Calculated properties

compound & symmetry & system & method & remark & formation enthalpy [eV] \\
\hline
Ca2Pd3AuGa4 & P-4m2 & neutral Au-on-Ca antisite, 30-atom cell, from the pure elements & PBEsol & - & 2.43 \\
MnRh$_{5}$Cu$_{2}$ & I4/mmm & neutral Mn monovacancy (V$_{\mathrm{Mn}}$), 32-atom simulation cell, with respect to the elemental phases & PBEsol & doubtful: it relaxed to a cell whose proportions differ from the given one's by over 8% & 2.78 \\
Ti$_{3}$CoAl$_{8}$ & P2/m & neutral Co on the Ti site (Co$_{\mathrm{Ti}}$) (next to 10 Al and 2 Co), 24-atom simulation cell, with respect to the elemental phases & HSE06 & doubtful: it includes the strain energy of another functional's geometry & 1.74 \\
Y$_{6}$ScAlN$_{8}$ & P2/m & neutral N monovacancy (V$_{\mathrm{N}}$) (site 1 of 4), 32-atom simulation cell, with respect to the elemental phases & PET-MAD-S 1.6 (machine-learned potential) & - & 3.63 \\
AuAlS$_{2}$ & P2/c & neutral Al monovacancy (V$_{\mathrm{Al}}$), 32-atom simulation cell, with respect to the elemental phases & PBEsol & doubtful & 5.15 \\
La$_{9}$Co$_{2}$Sn$_{3}$ & P$\bar{3}$m1 & neutral La monovacancy (V$_{\mathrm{La}}$) (14-fold site), 28-atom simulation cell, with respect to the elemental phases & PBEsol & - & 2.18 \\
Ca$_{2}$Au$_{2}$AsSb & P3m1 & neutral Sb monovacancy (V$_{\mathrm{Sb}}$), 24-atom simulation cell, with respect to the elemental phases & vdW-DF-cx & doubtful: it includes the strain energy of another functional's geometry & 1.05 \\
GeSi11 & R3 & neutral Si vacancy (site 3 of 7), 48-atom cell, Si-rich & PET-OMat-S (machine-learned potential) & - & 3.60 \\
YAsTe & P4/nmm & neutral Y monovacancy (V$_{\mathrm{Y}}$), 48-atom simulation cell, with respect to the elemental phases & r2SCAN+SOC & doubtful: it includes the strain energy of another functional's geometry & 5.58 \\
V$_{4}$AuCuC$_{2}$ & P$\bar{6}$m2 & neutral vanadium monovacancy (v$_{\mathrm{V}}$) (site 2 of 2), 32-atom simulation cell, with respect to the elemental phases & r2SCAN & - & 3.71 \\
potassium germanium chloride (KGeCl$_{3}$) & P$\bar{1}$ & neutral Cl monovacancy (V$_{\mathrm{Cl}}$) (4-fold site), 30-atom simulation cell, with respect to the elemental phases & PET-OMat-S+D3(BJ) (machine-learned potential) & - & 3.05 \\
PdAg$_{15}$ & P$\bar{6}$m2 & neutral Ag interstitial (Ag$_{\mathrm{i}}$), 32-atom simulation cell, Ag-rich chemical potentials & r2SCAN & doubtful & 3.46 \\
Zr7CN6 & C2/m & neutral Zr vacancy (site 3 of 4), 42-atom cell, from the pure elements & HSE06 & doubtful: it includes the strain energy of another functional's geometry & 3.10 \\
In$_{3}$AlN$_{2}$P$_{2}$ & P3m1 & neutral Al on the P site (Al$_{\mathrm{P}}$) (next to 4 In), 32-atom simulation cell, with respect to the elemental phases & r2SCAN & - & 2.06 \\
Hf$_{2}$RuGe$_{2}$ & P4/mbm & neutral Ru monovacancy (V$_{\mathrm{Ru}}$), 30-atom simulation cell, with respect to the elemental phases & r2SCAN+SOC & doubtful: it includes the strain energy of another functional's geometry & 2.27 \\
ZrNb$_{2}$N$_{3}$ & R32 & neutral Zr on the Nb site (Zr$_{\mathrm{Nb}}$) (site 2 of 2), 48-atom simulation cell, with respect to the elemental phases & r2SCAN+D3(BJ)-ATM+SOC & doubtful: it includes the strain energy of another functional's geometry & -1.11 \\